First-principles data

[r2SCAN+rVV10] bare Cu(111), reaction RuCp2 → C10H9Ru* + H* (by C-H scission; RuCp2 = bis(cyclopentadienyl)ruthenium) at a full inhibitor layer of butanethiol (bound by BuSH → C4H9S* + ½ H2; 6.1 per nm²), less one molecule per cell,, 1.48 nm² cell: Bader charge of the reacting Cu atom at the transition state = 0.17 e, Bader charge of the reacting C atom at the transition state = -0.29 e, Bader charge of the reacting H atom at the transition state = -0.05 e